First-principles data

crystal	space group	system	method	remark	result
Ar + Br system (two neutral atoms in free space)	-	ΔE = E_pair − ΣE_atom, lowest electronic state identified	scalar-relativistic ωB97M-V	not checked against measurements	interaction potential at an internuclear distance of 3 Å 0.022 eV
TiCpCl2 adsorbed on Si-terminated C54-TiSi2(111)	-	-	rev-vdW-DF2	-	net Bader charge of the adsorbate -0.03 e; ΔΦ_ads at an area of 1.36 nm² per adsorbate -0.31 eV; highest unscaled harmonic adsorbate frequency ω_max 3165 cm^-1
rock salt magnesia	-	H interstitial defect neighboring a Mg vacancy defect, charge +1, spin 1, about Cs symmetry, nucleus: Mg with 6 O at 2.00 to 2.23 Å, 4.81 Å from the atom with the most spin	DFT-HSE06	HSE06, which gave the structure, may spread the hole too far; the isotropic part lacks core polarization	²⁵Mg Fermi contact term a_iso 2.96 MHz; anisotropic ²⁵Mg hyperfine coupling constant b (A∥ = a + 2b) -0.37 MHz
rock salt zirconium mononitride	-	-	r2SCAN + Boltzmann transport	this method missed its lab check; the phonons aren't converged	ρ_ph(295 K) 14.2 μΩ·cm; ρ_ph(373 K) 19.0 μΩ·cm; ρ_ph(673 K) 36.6 μΩ·cm
aqueous cleavage of the Si-Si bond of Si(BH3⁻)(SiH3)(OH)-SiH3 (a cluster model of silicon with boron) by OH⁻	-	3 additional explicit water molecules, 1 M etchant, direct pathway without an adduct, not the lowest path found	LC-ωPBE-D3(BJ)/SMD//B3LYP-D4	this method missed its lab check; continuum solvation is poor at so high a charge	effective activation Gibbs energy at 25 °C (maximum rise above the lowest preceding minimum, reactants included) 87.1 kJ mol⁻¹
gas-phase reaction ScBr3 + NH3 → ScBr2(NH2) + HBr	-	-	ωB97M(2)//PBE0-D3(BJ)	not checked against measurements	reaction enthalpy at 298 K 92.8 kJ mol⁻¹
transition state of the gas-phase abstraction Ru(cymene)(chd) + H → Ru(cyclo[CH2CHCHCHCHCH])(cymene) + H2	-	doublet path; chd: 1,3-cyclohexadiene, cymene: p-cymene	ωB97X-D3(BJ)	-	distance between the C and H atoms of the bond being broken 1.28 Å; MBO of the breaking C–H bond 0.55; H···H distance (forming bond) 1.01 Å; Mayer bond-order index for the developing H-H bond 0.39
elemental silicon (Si)	Fd3̄m	B interstitial at the 90° Shockley partial dislocation, Burgers vector 1/6⟨112⟩, line along ⟨110⟩, glide plane (111), core structure: glide set, with the single-period reconstruction, one defect per 15.4 Å of line	DFT-r2SCAN	this method missed its lab check	E_b to the dislocation (E_b > 0 attractive), E_F − E_VBM = 0.08 eV 1.79 eV; E_b to the dislocation (E_b > 0 attractive), E_F − E_VBM = 0.59 eV 2.49 eV
tetragonal (P42/nmc) Hf0.5Zr0.5O2 with Gd on 12.5% of the cation sites and compensating vacancies on 3.12% of the O sites	-	clamped to the polar phase's (111) plane at 0% biaxial strain, in its own lowest orientation, one quasi-random Hf14Zr14Gd4O62 cell	DFT (LDA)	not checked against measurements; the tetragonal cell is distorted, and is tetragonal only on average; nearer to cubic than to tetragonal	⟨ε_∞⟩ 5.25
loss of N(CH₃)₃ from surface-bound AlH₃(N(CH₃)₃), giving AlH₃* + N(CH₃)₃*, on Al/Sc-terminated Al₃Sc(111)	-	-	harmonic transition-state theory on RPBE//rev-vdW-DF2	it probably has a faster way to split	log10 of the rate constant of the forward reaction in s⁻¹ at 200 °C 8.5; log10 of the rate constant of the forward reaction in s⁻¹ at 300 °C 9.4; log10 of the rate constant of the forward reaction in s⁻¹ at 400 °C 10.0; common logarithm of the rate constant of the back reaction in s⁻¹ per site, at 300 °C and unit coverages 9.8; base-10 logarithm of the reactive sticking coefficient at 300 °C -2.1
aqueous-phase scission of the gallium–antimony bond in GaCl₂(H₂O)-SbH₂ (a molecular model for GaSb) by H₃PO₄	-	direct mechanism with no adduct intermediate, 3 additional explicit waters, etchant concentration 1 mol/L	ωB97M-V/C-PCM//B3LYP-D4	this method missed its lab check; a lower path may exist; the metal has fewer neighbors than in many solids, so may react far more easily than its film; the metal may hold too few waters; ωB97M-V's barriers on metals are below measured ones	Δ‡G at 25 °C (greatest increase from the reactants or any preceding local minimum, counting those off the path) 130.7 kJ mol⁻¹; log10 of the reaction rate per bond in 1/s from the Eyring equation at 25 °C with 1 M etchant -10.1
amorphous mixed oxide of indium, gallium and zinc in the atomic proportions 3:1:1	-	Ga atom (bonded to 4 O; 3.73 Å from the defect) at interstitial H (charge +1; as a hydroxyl; nearest metals In at 2.4 Å, In at 2.8 Å, Zn at 2.8 Å, In at 2.8 Å and In at 2.9 Å)	HSE06 on r2SCAN geometries	such values missed their lab check; a learned potential made the glass	nuclear quadrupole coupling constant C_Q of ⁷¹Ga 20.6 MHz